Simulation summary

r2SCAN run on chalcopyrite In0.5Al0.5As (space group #122) finished: cell volume per atom = 25 Å³/atom
r2SCANh run on MgFe2Ti2Sn(PO4)6 (space group R3) finished: band gap calculated with the r2SCANh hybrid functional = 2.25 eV, ΔE_g (smallest vertical gap minus band gap, r²SCANh) = 0.03 eV
the study of a defect in HSE06 (with r2SCAN's lattice and size correction) run on Cu2P7 (space group #12), titanium-on-phosphorus substitution finished: E_A − E_VBM of the defect (HSE06) = 0.84 eV, deepest defect level from the nearest band edge (HSE06) = 0.52 eV
r2SCAN run on Ca3EuO4 (space group #123) finished: cell volume per atom = 14 Å³/atom
r2SCAN run on Sr3Pt2Ga (space group #62), neutral gallium vacancy, Ga-rich finished: E_f = 1.3 eV
r2SCAN+rVV10 run on Ca2FeRuB2 (space group P-4m2) finished: calculated E_g = 0.0 eV
r2SCAN+U+rVV10 run on MnGe2Se4 (space group #12) finished: shear modulus μ = 16 GPa, modulus of elasticity = 42 GPa
r2SCAN run on Sc4HfN5 (space group I4/m) finished: cell volume per atom = 11 Å³/atom